Formula, Case, Method, Remark, Result
α-cristobalite SiO2(101) with 4.9 single silanols per nm², "reaction O-H* + POCl3 → O-POCl2* + HCl (first ligand exchange), 1.63 nm² cell", RPBE//r²SCAN+rVV10, r2SCAN+rVV10 missed its lab check on barriers, "reaction barrier with respect to the adsorbed initial state 1.95 eV; energy of the transition state with respect to the infinitely separated reactants 1.92 eV; Ea,rev (from adsorbed products) 2.20 eV"
(111)-oriented germanium in which every top surface atom carries one H atom, "etch step (*Ge)2Ge(OH)2 + HF(g) → (*Ge)GeF(OH)2 + *GeH (HF breaking the Ge-Ge back bond; once the site has reacted with 1 H2O), in-plane cell area of 1.25 nm²", rev-vdW-DF2//r²SCAN+rVV10, r2SCAN+rVV10 missed its lab check on barriers; a higher saddle may lie on the way, activation energy Ea with respect to the adsorbed reactant state 1.71 eV; ETS (relative to separated reactants) 1.12 eV; ΔE‡_rev 1.14 eV
(111)-oriented silicon in which every top surface atom carries one H atom, "etch step (*Si)GeH2Cl + H2O(g) → *SiH + GeH2Cl(OH)(g) (H2O breaking the last Ge-Si back bond), in-plane cell area of 1.15 nm²", RPBE//r²SCAN+rVV10, r2SCAN+rVV10 missed its lab check on barriers; a lower path may exist, activation energy Ea with respect to the adsorbed reactant state 1.76 eV; ETS (relative to separated reactants) 1.72 eV; reverse barrier height measured from the adsorbed product state 1.64 eV